First-principles data

According to a collision-limit estimate on PBE0-D3(BJ), the gas-phase reaction Fe(C2H4)(CO)4 → Fe(C2H4)(CO)3 + CO (remark: not checked against measurements; a ground state's spin is unsure) has a log10 of an upper bound on the high-pressure rate constant in s⁻¹ (200 °C) of 4.3, a log10 of an upper bound on the high-pressure rate constant in s⁻¹ (300 °C) of 7.0 and a log10 of an upper bound on the high-pressure rate constant in s⁻¹ (400 °C) of 8.9.

At the r²SCAN level, N on O's site next to Si on Ga's site in InGaZnO4 [P2/m] (with its cations ordered, in its lowest form at each charge) (remark: not checked against measurements) shows a relaxation volume (charge 0) of -2.9 Å³, a slope of the formation energy with tensile biaxial strain in the (001) plane (charge 0) of 89 meV/% and a slope of the formation energy with tensile strain under uniaxial stress along [100] (charge 0) of 10 meV/%.